First-principles data

Calculations on In3Ga2N5 (space group R3m, #160) with DFT (r2SCAN) yield a V/N of 13.9 Å³ per atom.
Calculations on BaPbF4 (space group P4/mmm, #123) with DFT (r2SCAN) yield a minimum optical phonon frequency ω_min at the Γ point (imaginary modes negative) of 39.85 cm-1, an average ε_∞ of 2.693, a directionally averaged long-wavelength refractive index of 1.641 and a refractive index difference n_e − n_o of -0.020.
Calculations on Rb2YScS4 (space group P-3m1, #164) with r2SCAN+D3(BJ) yield a V/N of 25.4 Å³ per atom.
Calculations on Pb5SSe3Te (space group I4mm, #107) with SOGGA yield a V/N of 28.5 Å³ per atom.
Calculations on Sn4Ge2Si3C3 (space group Cm, #8) with PBEsol+D3 yield a near-Fermi-level density of states (DOS, window half-width ≈ 0.4 eV) of 0.190 states/eV per atom.
With r2SCAN+rVV10, we obtain for YBi3O4Se2 (space group Amm2, #38) (+1% (001) biaxial strain) a theoretical band gap E_g of 1.75 eV.
With DFT (PBEsol), we obtain for BaCaAlAu2 (space group I-4m2, #119) a V/N of 25.6 Å³ per atom.
With SCAN+rVV10, we obtain for CoPt2NiSi2 (space group R3m, #160) (+0.75% (0001) biaxial strain) a near-Fermi-level density of states (DOS, window half-width ≈ 0.2 eV) of 0.338 states/eV per atom, a strain energy E_s of 1.526 meV per atom and an average in-plane stress (σ_xx + σ_yy)/2 (tensile > 0) of 2.164 GPa.
With hybrid DFT (HSE06), we obtain for NiAs-type ScTe (space group P63/mmc) (+1.5% uniaxial strain along [11-20]) a theoretical band gap E_g of 0.00 eV.
With PET-OMat-S (machine-learned potential), we obtain for Rb3ScCl6 (space group R-3, #148) an E_form of -2.23 eV/atom.
With DFT (PBEsol), we obtain for BaCuSn (space group P-6m2, #187) a near-Fermi-level density of states (DOS, window half-width ≈ 0.2 eV) of 0.842 states/eV per atom, a mean carrier speed at the Fermi energy of 3.676 10⁵ m/s, a polycrystalline shear modulus in the Voigt-Reuss-Hill approximation of 15.03 GPa, a modulus of elasticity (Hill average) of 40.56 GPa, a single-crystal elastic constant C11 of 72.28 GPa and a single-crystal elastic constant C12 of 52.41 GPa.
Calculations on NaPt2Te3 (space group R-3m, #166) with DFT (r2SCAN) yield an electron effective mass of 0.26 m_e.
Calculations on In4N3As (space group Pmm2, #25) with DFT (LDA) (remark: doubtful: it includes the strain energy of another functional's geometry) yield an E_form of -0.06 eV/atom.
With hybrid DFT (HSE06), we obtain for MgZn2Te3 (space group P3m1, #156) a density ρ of 4.872 g cm⁻³, a mean nearest-neighbour (NN) spacing of 2.681 angstrom, a unit-cell parameter a of 4.412 angstrom, a lattice constant c of 10.87 angstrom and an avg. NN distance at the Mg site (4 neighbors) of 2.762 angstrom.
Calculations on MgHf2In (space group Fm-3m, #225) with DFT (PBEsol) yield an E_form of 0.04 eV/atom.
Calculations on Ba2LaZrO6 (space group C2/m) (at 12 GPa) with DFT (PBEsol) yield a V/N of 15.0 Å³ per atom.
With PET-OMat-S (machine-learned potential), we obtain for MnGeN2 (space group P63/mmc, #194) an E_form of 0.03 eV/atom.
With DFT (PBEsol), we obtain for SiGe (space group I213, #199) (same cell size and shape as SiSn) a near-Fermi-level density of states (DOS, window half-width ≈ 0.4 eV) of 0.203 states/eV per atom.
With DFT (r2SCAN), we obtain for Rb2PdF5 (space group P4/mmm) (+2.4% biaxial strain in the (100) plane, other dimensions held) a near-Fermi-level density of states (DOS, window half-width ≈ 0.2 eV) of 0.073 states/eV per atom, a strain energy E_s of 5.701 meV per atom and an average in-plane stress (σ_xx + σ_yy)/2 (tensile > 0) of 1.839 GPa.
Calculations on LiTaIrGa (space group F-43m, #216) with PET-OMat-S (machine-learned potential) yield a minimum optical phonon frequency ω_min at the Γ point (imaginary modes negative) of 167.2 cm-1.
With G0W0+BSE, we obtain for KLi2F3 (space group Immm, #71) a binding energy of the first direct exciton of 1.754 eV, a first bright exciton energy E_X of 10.11 eV and an index of refraction n at a wavelength of 589 nm accounting for electron-hole attraction of 1.409.
With DFT (PBEsol), we obtain for MgTi4AlC2 (space group P-6m2, #187) a K_0 of 120 GPa.
Calculations on Na7NbO6 (space group R3) with G0W0+BSE yield a binding energy of the first direct exciton of 1.682 eV, a first bright exciton energy E_X of 3.826 eV and an index of refraction n at a wavelength of 589 nm accounting for electron-hole attraction of 1.909.
Calculations on FePd2Cu (space group P4/mmm, #123) (uniaxial strain ∥ [001]: +0.75%) with MACE-MPA-0 (machine-learned potential) yield a minimum optical phonon frequency ω_min at the Γ point (imaginary modes negative) of 101.6 cm-1.